crystal; symmetry; system; functional; theoretical electronic band gap [eV]
cubic BaFeO3; Pm-3m, #221; -; BLYP; 0.0
rhombohedral ordered AlP0.8As0.2; R3m, #160; -; r²SCAN; 1.7
tetragonal Ga3AsBi2; I-4m2, #119; on the lattice of Ga3AsSb2; HSE06; 0.0
K2HgSe; Fm-3m; -; r²SCAN; 2.2